First-principles data

## AgNaF4 (space group I4/mcm), at 300 K
DFT (r2SCAN) results
phononic part of the thermal conductivity: 1.7 W/(m·K)
lattice thermal conductivity without isotope scattering: 1.7 W/(m·K)
lattice thermal conductivity at a crystallite size of 100 nm: 1.5 W/(m·K)
lattice thermal diffusivity: 0.64 mm²/s
isochoric heat capacity Cv: 2.70 MJ/(m³ K)
specific-heat-weighted anharmonic phonon linewidth in percent of frequency: 5.0

## K2GeF6 (space group P63mc)
DFT (r2SCAN) results
average second-order on-site IFC of K atoms: 36 N/m
average second-order on-site IFC of Ge atoms: 625 N/m
average second-order on-site IFC of F atoms: 148 N/m